DFT results

When a surface O atom (bonded to 3 Hf, and to Ti of the adsorbate; 1.2 Å below the adsorbate-free surface's top heavy atom) beside intact adsorbed TiF4 on hydroxylated monoclinic HfO2 (-111) facet with 2.3 terminal OH and 2.3 μ-OH groups per nm² (areal coverage of 0.76 per square nanometer) is calculated with PBEsol ΔSCF on r2SCAN+rVV10 geometries (remark: its lab check passed, but had no case like this), the core-level O 1s binding energy (from the vacuum level of the adsorbate-free surface, calibrated to one measured line) is 535.55 eV and the core-level O 1s binding-energy shift (relative to the substrate's own line) is 0.20 eV.

When a surface O atom (bonded to Si, and to Al of the adsorbate; 1.3 Å below the adsorbate-free surface's top heavy atom) beside reacted AlMe3 (split into C2H6Al (on O) and C2H6 (with CH3 from the slab, with no bond to the surface)) on α-cristobalite SiO2(101) with 4.9 OCH3 per nm² (coverage 0.61 per nm²) is calculated with PBEsol ΔSCF on r2SCAN+rVV10 geometries (remark: its lab check passed, but had no case like this; other products may be lower), the core-level O 1s binding energy (from the vacuum level of the adsorbate-free surface, calibrated to one measured line) is 535.52 eV and the core-level O 1s binding-energy shift (relative to the substrate's own line) is -1.34 eV.